Pr$_3$Ni$_3$Sb$_4$ (space group I-43d) by DFT-r2SCAN => E$_f$ -0.86 eV per atom
Sr$_2$BiI (space group I4$_1$/amd) by DFT-HSE06 => calculated bandgap energy 1.37 eV